Computed values

PBEsol predicts that KCdFBrCl (P1) has an energy per atom referenced to the Pm-ordered phase with 57% unlike pairs of -0.057 meV per atom.
r2SCAN+D4 gives BaSrCuAsO (P-1) (remark: doubtful: a label or description may not fit the structure that was computed) an energy per atom referenced to the Pm-ordered phase with 57% unlike pairs of 5.155 meV per atom.